We ran PBEsol on CsNaCdS2 (I-4m2) and found that its lattice constant a is 4.385 Å, its lattice constant c is 14.06 Å, its density is 4.085 g/cm³ and its mean distance to the nearest neighbour is 2.851 Å.